{"formula": "NiSi2 (nickel disilicide)", "sg": "Fm-3m", "case": "(3 1 1)-oriented surface, outer planes as cut: Si/Ni/Si/Si at depths of 0.0/0.4/0.8/1.6 Å", "xc": "rev-vdW-DF2", "remark": "not checked against measurements", "work function φ [eV]": 5.04, "measured": "NiSi2 (Fm-3m): work function = 5.03 eV"}
{"formula": "CoSi2 (cobalt disilicide)", "case": "(3 7 5)-oriented surface, unreconstructed fluorite lattice, miscut from (111), terraces capped by a whole Si-Co-Si triple layer, third most favourable edge in PBEsol with chemical potentials halfway between their limits, 4-coordinate Co as the most undercoordinated atom, 1 Si atom missing per repeat compared with the bulk and terraces", "xc": "LDA on rescaled PBEsol geometries", "remark": "not checked against measurements", "work function φ [eV]": 4.88}
{"formula": "O/Ru(0001) adsorption system (θ_O = 1/4 ML)", "xc": "RPBE", "remark": "the added element's arrangement is assumed", "work function φ [eV]": 5.07}
{"formula": "Cu (copper)", "sg": "Fm-3m", "case": "cleavage fracture on a (111) plane decorated with Au_Cu substitutional defects, 1 Au per 4 primitive in-plane unit cells (planar density 4.52 × 10¹⁴ cm⁻²), electrically neutral cell, cleaved between layers initially 2.06 Å apart, Au on the relaxed fracture surface", "xc": "r2SCAN", "work function φ (of the face with Au) [eV]": 4.99}